crystal  space group  case  method  remark  E$_f$ [eV]
TiCoAl$_5$ intermetallic  #123  neutral Ti-site vacancy, 28-atom cell, from the pure elements  r2SCAN-L  doubtful: it includes the strain energy of another functional's geometry  1.5
lutetium cobalt boride (LuCo$_3$B$_2$)  #191  neutral H at an interstitial site, 36-atom cell, from the pure elements  optB88-vdW  doubtful: it includes the strain energy of another functional's geometry  0.2
Hg$_4$S$_2$SeTe  #121  neutral Te-site vacancy, 32-atom cell, from the pure elements  PET-MAD-S 1.6 (machine-learned potential)  -  1.4
tungsten molybdenum carbide (WMo$_3$C$_4$)  #31  neutral C-site vacancy (next to 4 Mo and 2 W), 32-atom cell, from the pure elements  r2SCAN+SOC  doubtful: it includes the strain energy of another functional's geometry  2.6